{"compound": "Pca2₁ Hf0.5Zr0.5O2 with 18.8% Sm on cation sites, compensated by vacancies on 4.69% of O sites", "system": "cell and ions relaxed to zero stress, single Hf13Zr13Sm6O61 SQS cell", "method": "r2SCAN+rVV10", "remark": "the polar phase is strongly distorted; a more distorted form of the stress-free polar phase is lower", "mean BEC of Sm [e]": 4.07, "mean BEC of Hf [e]": 5.15, "mean BEC of Zr [e]": 5.24, "mean BEC of O [e]": -2.62}
{"compound": "Pca2₁ ZrO2 with 18.8% Sm on cation sites, compensated by vacancies on 4.69% of O sites", "system": "cell and ions relaxed to zero stress, single Zr26Sm6O61 SQS cell", "method": "r2SCAN+rVV10", "remark": "the polar phase is strongly distorted", "mean BEC of Sm [e]": 4.08, "mean BEC of Zr [e]": 5.31, "mean BEC of O [e]": -2.67}
{"compound": "Sm-doped m-HfO2 (P21/c), 12.5 cat% Sm, with 3.12% compensating O vacancies", "system": "cell and ions relaxed to zero stress, single Hf28Sm4O62 SQS cell", "method": "r2SCAN+rVV10", "mean BEC of Sm [e]": 4.03, "mean BEC of Hf [e]": 5.08, "mean BEC of O [e]": -2.55}